Calculated properties

| Compound | System | Functional | Remark | Result |
|---|---|---|---|---|
| 4L WSe2 (AbA BaB AcA CaC) | sites lettered from the bottom, anions in capitals | LDA | not checked against measurements | mean electrostatic potential at layer 2's atoms minus layer 1's (from the bottom) 12.1 mV; mean electrostatic potential at layer 3's atoms minus layer 2's (from the bottom) -62.8 mV; mean electrostatic potential at layer 4's atoms minus layer 3's (from the bottom) -14.4 mV |
| a 5-layer stack of MoS2 in AbA CaC AcA BaB AbA stacking | sites lettered from the bottom, anions in capitals | HSE06 on r²SCAN+rVV10 geometries | not checked against measurements | mean electrostatic potential at layer 2's atoms minus layer 1's (from the bottom) 56.3 mV; mean electrostatic potential at layer 3's atoms minus layer 2's (from the bottom) 0.9 mV; mean electrostatic potential at layer 4's atoms minus layer 3's (from the bottom) 51.0 mV; mean electrostatic potential at layer 5's atoms minus layer 4's (from the bottom) -6.8 mV |
| 5-layer stack of BN in Ab Bc Cb Ac Cb stacking | sites lettered from the bottom, anions in capitals | rev-vdW-DF2 with spin-orbit coupling | not checked against measurements | mean electrostatic potential at layer 2's atoms minus layer 1's (from the bottom) 161.1 mV; mean electrostatic potential at layer 3's atoms minus layer 2's (from the bottom) 1.4 mV; mean electrostatic potential at layer 4's atoms minus layer 3's (from the bottom) -135.7 mV; mean electrostatic potential at layer 5's atoms minus layer 4's (from the bottom) 103.0 mV |
| 7-layer MoSe2 with AbA BcB CaC AbA BcB CaC AbA stacking | sites lettered from the bottom, anions in capitals | rev-vdW-DF2 | not checked against measurements | mean electrostatic potential at layer 2's atoms minus layer 1's (from the bottom) -43.7 mV; mean electrostatic potential at layer 3's atoms minus layer 2's (from the bottom) -55.0 mV; mean electrostatic potential at layer 4's atoms minus layer 3's (from the bottom) -54.9 mV; mean electrostatic potential at layer 5's atoms minus layer 4's (from the bottom) -54.9 mV; mean electrostatic potential at layer 6's atoms minus layer 5's (from the bottom) -55.2 mV; mean electrostatic potential at layer 7's atoms minus layer 6's (from the bottom) -63.7 mV |
| 3-layer WS2 nanosheet with mirror-symmetric AbA–BcB–AbA stacking | sites lettered from the bottom, anions in capitals | rev-vdW-DF2 with spin-orbit coupling | not checked against measurements | mean electrostatic potential at layer 2's atoms minus layer 1's (from the bottom) -50.8 mV; mean electrostatic potential at layer 3's atoms minus layer 2's (from the bottom) 50.8 mV |